Calculated properties

r2SCAN meta-GGA gives Sr4Bi3PaO12 [P-1] an elastic shear modulus of 54 GPa and a Young modulus of 142 GPa. r2SCAN+rVV10 gives As2O2S [P1] an elastic shear modulus of 9 GPa and a Young modulus of 24 GPa. r2SCAN+rVV10 gives Ir5Se8 [C2/m] an elastic shear modulus of 49 GPa and a Young modulus of 124 GPa. r2SCAN meta-GGA gives LiAlC [F-43m] an elastic shear modulus of 146 GPa and a Young modulus of 323 GPa. DFT (PBEsol) gives Y4ZrIr2Si [I4/mcm] an elastic shear modulus of 33 GPa and a Young modulus of 88 GPa. r2SCAN meta-GGA predicts that W5B4C3 [P-6m2] has an elastic shear modulus of 289 GPa and a Young modulus of 687 GPa. r2SCAN meta-GGA predicts that Ca2FeMo3O12 [I41/a] has an elastic shear modulus of 24 GPa and a Young modulus of 66 GPa. r2SCAN+rVV10 gives BaCu3Te3 [P63/m] an elastic shear modulus of 16 GPa and a Young modulus of 40 GPa.